First-principles data

Formula	Symmetry	Method	Result
tetragonal CoRh3Pt12	P4/mmm	r²SCAN	absolute local spin moment on Co including SOC 2.30 μ_B; absolute local spin moment on Rh including SOC 0.44 μ_B; absolute local spin moment on Pt including SOC 0.23 μ_B; total spin mag. moment incl. SO coupling 6.21 μB per formula unit
orthorhombic RhIr2Pt6	Fmmm	r²SCAN	absolute local spin moment on Rh including SOC 0.62 μ_B; absolute local spin moment on Ir including SOC 0.40 μ_B; absolute local spin moment on Pt including SOC 0.20 μ_B; total spin mag. moment incl. SO coupling 2.53 μB per formula unit
orthorhombic CsEuZnTe3	Cmcm	r2SCAN+rVV10	absolute local spin moment on Eu including SOC 6.55 μ_B
tetragonal Hf2CoZn	P4/mmm	r²SCAN	absolute local spin moment on Co including SOC 1.55 μ_B
monoclinic Sr8Sn2Si	C2/m	r²SCAN	absolute local spin moment on Sr including SOC 0.13 μ_B; total spin mag. moment incl. SO coupling 3.89 μB per formula unit
orthorhombic CoICl	Pna2_1	r2SCAN+U+rVV10	absolute local spin moment on Co including SOC 2.54 μ_B
rhombohedral Na2HgMnI6	R3	r2SCAN+U+rVV10	absolute local spin moment on Mn including SOC 4.64 μ_B
monoclinic Na2NpSbSe4	P2/m	r2SCAN+rVV10	absolute local spin moment on Np including SOC 3.57 μ_B
tetragonal Y5Fe2Bi	I4/mcm	r²SCAN	absolute local spin moment on Fe including SOC 2.63 μ_B
VCo3Pt12	P4/mmm	r²SCAN	absolute local spin moment on V including SOC 1.35 μ_B; absolute local spin moment on Co including SOC 2.31 μ_B; total spin mag. moment incl. SO coupling 10.19 μB per formula unit
monoclinic PtV3O9	C2/c	r²SCAN	absolute local spin moment on Pt including SOC 0.20 μ_B; absolute local spin moment on V including SOC 0.18 μ_B; total spin mag. moment incl. SO coupling 0.96 μB per formula unit
PbCm2Br2	P-3m1	r2SCAN+rVV10	magnitude of the Cm spin magnetic moment with spin-orbit coupling 6.69 μ_B
trigonal K3BiOs2O9	P-3m1	r²SCAN	absolute local spin moment on Os including SOC 0.36 μ_B
orthorhombic Nb2CoPt5	Amm2	r²SCAN	absolute local spin moment on Co including SOC 1.90 μ_B
triclinic Lu2CuPo2O6(SO4)2	P-1	r2SCAN+U	absolute local spin moment on Cu including SOC 0.70 μ_B; total spin mag. moment incl. SO coupling 1.00 μB per formula unit
cubic CoPa6Cl15	Im-3m	r2SCAN+U+rVV10	absolute local spin moment on Co including SOC 0.15 μ_B; absolute local spin moment on Pa including SOC 0.88 μ_B; total spin mag. moment incl. SO coupling 1.86 μB per formula unit
orthorhombic K2Na2W3MoO12	Amm2	r2SCAN+U	absolute local spin moment on Mo including SOC 1.14 μ_B; total spin mag. moment incl. SO coupling 2.31 μB per formula unit
monoclinic CuMn3I8	C2/m	r2SCAN+U+rVV10	absolute local spin moment on Cu including SOC 0.32 μ_B; absolute local spin moment on Mn including SOC 4.60 μ_B; total spin mag. moment incl. SO coupling 14.05 μB per formula unit
TiCo4Au	F-43m	r²SCAN	absolute local spin moment on Ti including SOC 0.89 μ_B; absolute local spin moment on Co including SOC 1.83 μ_B; total spin mag. moment incl. SO coupling 5.73 μB per formula unit
CeUZn2Sb2O2	P4mm	r²SCAN	absolute local spin moment on Ce including SOC 0.98 μ_B; absolute local spin moment on U including SOC 2.08 μ_B; total spin mag. moment incl. SO coupling 3.84 μB per formula unit
GdBiO4	P21/c	r²SCAN	absolute local spin moment on Gd including SOC 6.82 μ_B
Sr3Sn2MoO9	C2/m	r2SCAN+U	absolute local spin moment on Mo including SOC 1.08 μ_B
AuCrSe4	P2/m	r²SCAN	absolute local spin moment on Cr including SOC 2.91 μ_B
monoclinic PuO(AsO4)	C2/c	r²SCAN	absolute local spin moment on Pu including SOC 2.51 μ_B